[r²SCAN] tetragonal polymorph of Hf₀.₅Zr₀.₅O₂ (P42/nmc) with silicon replacing 6.25% of the host cations, relaxed lattice parameters and positions (zero stress), one Hf₁₅Zr₁₅Si₂O₆₄ SQS, no configurational averaging (remark: not checked against measurements; the tetragonal cell is distorted, and is tetragonal only on average): shortest edge of the pseudocubic cell = 5.052 Å, middle edge of the pseudocubic cell = 5.070 Å, longest edge of the pseudocubic cell = 5.222 Å
[transition-state theory on PBE0-D3(BJ)] gas-phase reaction SnCl3(NEtMe) → SnCl3(NHMe) + C2H4 (remark: not checked against measurements): log10 of the high-pressure rate constant in s⁻¹ (200 °C) = -15.3, log10 of the high-pressure rate constant in s⁻¹ (300 °C) = -10.3, log10 of the high-pressure rate constant in s⁻¹ (400 °C) = -6.7
[r²SCAN] low-density a-InGaZnO₄ model with ρ = 5.53 g·cm⁻³, Ga atom (bonded to 4 O at 1.82 to 1.85 Å), non-defective cell, melt-quench realization 8 (remark: such values missed their lab check; a learned potential made the glass): quadrupole coupling C_Q of ⁷¹Ga = -7.4 MHz, field-gradient asymmetry η = 0.68
[transition-state theory on ωB97M-V//PBE0-D3(BJ)] the gas-phase reaction ZrBr4 + NH3 → ZrBr3(NH2) + HBr (remark: not checked against measurements; the barrier from the reactants' complex may be much higher): log10 of the rate per molecule in s⁻¹ under 100 Pa of the co-reactant (200 °C) = -5.2, log10 of the rate per molecule in s⁻¹ under 100 Pa of the co-reactant (300 °C) = -3.7, log10 of the rate per molecule in s⁻¹ under 100 Pa of the co-reactant (400 °C) = -2.6
[r2SCAN+rVV10] one Br atom on free-standing monolayer h-BN with a four-atom hole (one N and its three neighbours) whose 6 rim atoms are replaced by O, at the transition state for passing through: calculated gap between the filled and empty levels at Γ (in a periodic sheet of 68 atoms) = 0.92 eV
[r2SCAN+rVV10] Hf(OMe)4 adsorbed on bare Ru(0001), undissociated, 0.99 molecules/nm²: shortest bond from adsorbate Hf to surface Ru = 2.60 Å, shortest bond from adsorbate O to surface Ru = 2.14 Å, largest change in Hf-O bond length on adsorption = 0.195 Å, largest change in C-O bond length on adsorption = 0.025 Å
[PBE0-D3(BJ)//ωB97X-D3(BJ)] the gas-phase dissociative electron attachment e⁻ + Co(allyl)(CO)2 → Co(CO)2⁻ + allyl (remark: not checked against measurements; the double hybrid and the other functionals disagree; a ground state's spin is unsure): thermochemical threshold energy at 0 K = 1.56 eV
[r²SCAN] amorphous In-Ga-Zn oxide (In:Ga:Zn = 5:1:3), In atom (with a share of the trapped electrons; neighbours O at 2.06, 2.13 and 2.20 Å; nearest metal Zn at 2.56 Å; 2.83 Å from the defect) at interstitial H (charge -1; as a hydroxyl; nearest metals Zn at 2.7 Å, In at 2.8 Å, In at 2.8 Å, In at 2.8 Å and Zn at 2.9 Å) (remark: such values missed their lab check, which had only other elements; a learned potential made the glass; it may ionize in a larger cell; metals trap two of the electrons, and in HSE06 such forms are almost never as stable as charge +1; includes a lasting rearrangement of the glass): quadrupole coupling C_Q of ¹¹⁵In = -422 MHz, field-gradient asymmetry η = 0.55
[r2SCAN+rVV10] I41/amd TiO₂ (anatase) as a freestanding (101) slab 4 cation layers thick, 2×1 supercell, 1 NH₃ adsorbed on each surface per 39 Å² cell (remark: not checked against measurements; sensitive to the arrangement of H; the k-mesh can miss a band edge): ionisation energy (face with the higher vacuum level) = 5.77 eV, ionisation energy (face with the lower vacuum level) = 5.73 eV, electron affinity (face with the higher vacuum level) = 3.06 eV, electron affinity (face with the lower vacuum level) = 3.03 eV, calculated band gap (counting any surface states) = 2.70 eV
[PBEsol] polar orthorhombic (Pca21) HfO2 with Ti on 6.25% of the cation sites, (001) film at -3% biaxial strain, one quasi-random Hf30Ti2O64 cell (remark: not checked against measurements): mean static permittivity (at fixed strain) = 21.6, static permittivity normal to the film (at fixed strain) = 22.4, mean optical permittivity = 5.32, static permittivity along the long axis a (at fixed strain) = 19.4, static permittivity along b (at fixed strain) = 23.1, static permittivity along the polar axis c (at fixed strain) = 22.4
[RPBE ΔSCF on r2SCAN+rVV10 geometries] clean TiN(100) slab, surface Ti atom (bonded to 5 N, and to Cl of the adsorbate; 0.1 Å above the adsorbate-free surface's top heavy atom) beside reacted ClF3 (split into Cl (on Ti) and 3 × F (on Ti)), θ = 0.86 nm⁻² (remark: its lab check passed, but had no case like this; other products may be lower): core-level Ti 2p3/2 binding-energy shift (relative to the substrate's own line) = 0.58 eV
[DD-r2SCAN] beta-trisilicon tetranitride, pair made of an interstitial oxygen atom and an interstitial oxygen atom (Oᵢ–Oᵢ), most favourable atomic arrangement for each defect charge (remark: not checked against measurements): relaxation volume (charge 0) = 12.5 Å³, slope of the formation energy with tensile biaxial strain in the (001) plane (charge 0) = -286 meV/%, slope of the formation energy with tensile strain under uniaxial stress along [100] (charge 0, minimum over orientations) = -125 meV/%, slope of the formation energy with tensile strain under uniaxial stress along [100] (charge 0, maximum over orientations) = -15 meV/%